Computed values

## Ag6Al in R-3, neutral Ag vacancy, 28-atom cell
HISS results
DOS near E_F (about ±0.4 eV): 0.239 states/eV per atom

## Fe2B in I4/mcm, Ga_B center, x_Ga = 6.25%
r2SCAN meta-GGA results
DOS near E_F (about ±0.4 eV): 0.479 states/eV per atom
spin polarization near the Fermi level: -37.85 %
total spin magnetic moment of the cell: 72.16 μ_B
largest on-site spin moment: 2.447 μ_B